Computed values

1. clean Mo(110), pinacolborane adsorbed, 1.12 nm² supercell: r²SCAN+rVV10 adsorption-induced dipole moment per cell, positive if its positive end points away from the surface 0.66 e Å, Δφ on adsorption -1.09 eV, ZPE correction to the adsorption energy -0.08 eV, ΔS_ads^harm at 250 °C, 1 bar -181 J/(mol K)
2. gallium phosphide (GaP), V_P-V_Ga complex, charge +2, spin 1, about Cs symmetry, nucleus: Ga with 4 P at 2.35 to 2.37 Å, 2.35 Å from the atom with the most spin: PBEsol on HSE06 geometries site spin magnetisation (Voronoi-cell integration) 0.010 electrons
3. clean Pt(111), reaction Hf(NEtMe)4 → Hf(NEtMe)3* + NEtMe* (Hf(NEtMe)4 = tetrakis(ethylmethylamido)hafnium), supercell area 1.07 nm², p_gas = 10 Pa: transition-state theory on rev-vdW-DF2//r²SCAN+rVV10 (remark: this method missed its lab check on sticking probabilities; crowded by its periodic images; its electronic state is in doubt; the saddle may be that of another motion) lg(k/s⁻¹) for the reaction starting from the adsorbed state, 250 °C 8.2
4. InGaZnO4 in P2/m, Os on Ga's site, with its cations ordered, net spin 1 μB at charge +2 and 0 μB at charge +1: DD-r²SCAN (remark: the spin is unsure) ΔQ (+2/+1) 2.04 amu^½ Å, maximum atomic displacement between charge states +2 and +1 0.10 angstrom
5. 3C-silicon carbide in F4̄3m, vanadium incorporated on the Si sublattice, charge state +1, free-carrier scattering neglected, defect concentration 1 × 10²⁰ cm⁻³, T = 300 K, RTA: HSE06 (partly with r²SCAN force constants) + T-matrix and Boltzmann transport (remark: the same calculation in r2SCAN missed its lab check on dopants that give free carriers; the defect's scattering is probably a little low; may not be converged in the phonon mesh; from a small supercell, whose images affect the defect strongly) cut-off frequency below which phonon modes account for 50% of the lattice heat conduction 3.5 THz, phonon mean-free-path threshold below which 50% of heat conduction occurs 970 nm
6. epsilon-Ti2N in P42/mnm, (001) top surface, current along [100], single crystal with fully diffuse surfaces: r²SCAN + a Boltzmann size-effect model (remark: not checked against measurements; its bulk resistivity comes from a calculation that missed its lab check) electrical resistivity as a 5 nm thin film at 295 K 61.4 micro-ohm cm, electrical resistivity as a 10 nm thin film at 295 K 49.3 micro-ohm cm, electrical resistivity as a 20 nm thin film at 295 K 43.1 micro-ohm cm
7. aluminum nitride (AlN), Mg hopping between interstitial positions, path: the lowest for long-range travel within one plane, charge +2: r2SCAN (remark: a rival form or path lies close; not checked against measurements) migration volume ΔV_m = ∂E_m/∂P 1.4 Å^3, slope of migration energy vs. tensile biaxial strain in the (001) plane -41 meV/%, lowest (signed) strain coefficient of the migration energy among orientations, under uniaxial tension along [100] -50 meV/%, maximum strain derivative of the migration barrier over orientations, uniaxial stress along [100] (tensile strain positive) 18 meV/%
8. gas-phase formation of MoO(C₂H₅)Cl₃ and Al(C₂H₅)₂Cl from MoOCl₄ and Al(C₂H₅)₃ via ligand exchange: ωB97M-V//ωB97X-D3(BJ) Eckart tunnelling correction κ for the highest-energy TS at 100 °C 1, Eckart tunnelling correction κ for the highest-energy TS at 200 °C 1, Eckart tunnelling correction κ for the highest-energy TS at 300 °C 1, Eckart tunnelling correction κ for the highest-energy TS at 400 °C 1
9. interstitial H near the interface of GeO2 on Ge(001), 3.7 Å into the amorphous GeO2 from interface 1, bonded to 1 O at charge +1, bonded to 1 O at charge -1: r2SCAN (remark: one site in one model; the H stays a proton, with its electrons on the stack's own atoms; the same calculation in HSE06 missed its lab check) Hubbard U of the defect level, U_eff, with q = 0 as the middle charge state 0.16 eV
10. β-silicon nitride in P6₃/m, Cr_Si center, Q = +1, S = 1/2, point group ~Cs: DD-PBE0 on HSE06 geometries total spin population on the Cr atoms 1.18 electrons, total spin population on the N atoms -0.21 electrons, total spin population on the Si atoms 0.04 electrons
11. o-HfO₂ (Pca2₁, polar) with 6.25% of O sites vacant and uncompensated, zero external stress, Hf₃₂O₆₀ periodic cell, one domain, index 1 for the long axis and 3 for the polar axis, pointing along P relative to fluorite: PBEsol (remark: not checked against measurements) piezoelectric modulus e33 -1.97 C/m2, piezoelectric modulus e31 -1.30 C/m2, piezoelectric modulus e32 -1.42 C/m2, piezoelectric modulus e15 -0.11 C/m2, piezoelectric modulus e24 0.74 C/m2
12. aqueous cleavage of the Si-H bond of SiH(SiH3)2-H (a cluster model of silicon) by OH⁻ with N(CH3)4⁺, associative reaction path, 1 M etchant as a preformed complex, 3 added explicit waters: ωB97M-V/SMD//B3LYP-D4 (remark: this method missed its lab check) ΔG(separated reactants → reactant complex) at 25 °C 24.0 kJ/mol, ΔG of TS1 for Si-O bond formation at 25 °C with respect to the separate reactants 45.4 kJ/mol, relative Gibbs energy of intermediate 1 (adduct, 25 °C, separated reactants = 0) 29.9 kJ/mol, G_rel of intermediate 2 after bond scission and attachment of a new group to the center (25 °C, reference: separated reactants) 52.5 kJ/mol, relative Gibbs energy of the post-reaction complex (25 °C, separated reactants as zero) -52.1 kJ/mol